Computed values

monoclinic Sc4NS (space group C2/m, No. 12), (010) slab, 6.7 Å thick by BEEF-vdW -> DOS near E_F (about ±0.2 eV) 1.058 states/eV per atom
CuCaP2, thin (100)-oriented layer, ≈10-Å-thick layer with the outermost Ca substituted by La, indices in the ordered crystal's lattice basis by PBEsol -> DOS near E_F (about ±0.2 eV) 0.402 states/eV per atom, degree of spin polarisation around E_F 11.92 %, max. atomic spin moment m_s 0.053 μB
BaZn2Al5 (space group Immm), (100) surface, 6.3 Å film by PBEsol (remark: doubtful) -> DOS near E_F (about ±0.2 eV) 0.425 states/eV per atom
tetragonal NiCoSrP2 (space group I-4m2, No. 119), (100) slab, 5.7 Å thick by HSE06 -> DOS near E_F (about ±0.2 eV) 0.159 states/eV per atom, degree of spin polarisation around E_F 55.84 %, max. atomic spin moment m_s 1.485 μB
rhombohedral Pd2PtTe6 (space group R-3, No. 148) by HISS -> DOS near E_F (about ±0.2 eV) 0.397 states/eV per atom
cubic AlPt3, (311) slab, 3.5 Å thick by r²SCAN (remark: doubtful) -> DOS near E_F (about ±0.2 eV) 0.898 states/eV per atom
triclinic Sc5SeS5 (space group P-1, No. 2), (010) slab, 16.4 Å thick by PBEsol -> DOS near E_F (about ±0.2 eV) 0.401 states/eV per atom
triclinic Ni2Pd13 (space group P-1, No. 2), (100) slab, 9.3 Å thick by HSE06 -> DOS near E_F (about ±0.2 eV) 0.464 states/eV per atom, degree of spin polarisation around E_F -58.38 %, max. atomic spin moment m_s 1.536 μB
Zr2Ge (space group P4/nmm) by BEEF-vdW -> DOS near E_F (about ±0.2 eV) 0.687 states/eV per atom
hexagonal Ga3RuZr2 (space group P63/mmc, No. 194), (10-10) slab, 13.5 Å thick by HSE06 -> DOS near E_F (about ±0.2 eV) 0.556 states/eV per atom
rhombohedral Ni3Rh2 (space group R-3m, No. 166), (10-11) slab, 8.9 Å thick by HSE06 -> DOS near E_F (about ±0.2 eV) 0.369 states/eV per atom, degree of spin polarisation around E_F -10.00 %, max. atomic spin moment m_s 1.252 μB
monoclinic CoZrHfSi2 (space group C2/m, No. 12), (010) slab, 3.8 Å thick by PBEsol -> DOS near E_F (about ±0.2 eV) 1.059 states/eV per atom
HfCuSi2, (100) film, about 7 Å thick, with Au for the outermost Cu by PBEsol -> DOS near E_F (about ±0.2 eV) 0.544 states/eV per atom
L12 Pt3Cr (space group Pm-3m, No. 221), (111) slab, 6.7 Å thick by r²SCAN -> DOS near E_F (about ±0.2 eV) 1.252 states/eV per atom, degree of spin polarisation around E_F 48.25 %, max. atomic spin moment m_s 3.660 μB
Mn4GaAl5 (space group C2/m), (010) surface, 7.9 Å film by r²SCAN -> DOS near E_F (about ±0.2 eV) 0.583 states/eV per atom, degree of spin polarisation around E_F -27.46 %, max. atomic spin moment m_s 3.787 μB
tetragonal AuPtCa2 (space group P4/mmm, No. 123), (110) slab, 9.9 Å thick by HSE06 (remark: doubtful) -> DOS near E_F (about ±0.2 eV) 0.378 states/eV per atom
tetragonal MnMgP (space group P4/nmm, No. 129) by PBEsol -> DOS near E_F (about ±0.2 eV) 0.509 states/eV per atom, degree of spin polarisation around E_F -30.61 %, max. atomic spin moment m_s 1.528 μB
orthorhombic InRh2P (space group Pmmn, No. 59), (100) slab, 7.1 Å thick by LDA -> DOS near E_F (about ±0.2 eV) 0.391 states/eV per atom
tetragonal AgSr2 (space group I4/mcm, No. 140), (101) slab, 7.9 Å thick by r²SCAN -> DOS near E_F (about ±0.2 eV) 0.716 states/eV per atom
Rh2Zn (space group I4/mmm), (001) surface, 16.4 Å film by r²SCAN -> DOS near E_F (about ±0.2 eV) 1.498 states/eV per atom
orthorhombic ordered InP0.4Sb0.6 (space group Immm, No. 71), (010) slab, 11.5 Å thick by r2SCAN+SOC -> DOS near E_F (about ±0.2 eV) 0.332 states/eV per atom
monoclinic MoV10 (space group C2/m, No. 12), (100) slab, 15.9 Å thick by PBEsol -> DOS near E_F (about ±0.2 eV) 1.382 states/eV per atom
V4W (space group R-3m) by optB86b-vdW -> DOS near E_F (about ±0.2 eV) 1.469 states/eV per atom
rhombohedral La3P2 (space group R-3m, No. 166) by PBEsol -> DOS near E_F (about ±0.2 eV) 0.936 states/eV per atom, G_VRH 8.50 GPa, Hill Young's modulus E_H 23.64 GPa, elastic stiffness constant C11 74.14 GPa, elastic stiffness constant C12 26.31 GPa, elastic stiffness constant C13 18.29 GPa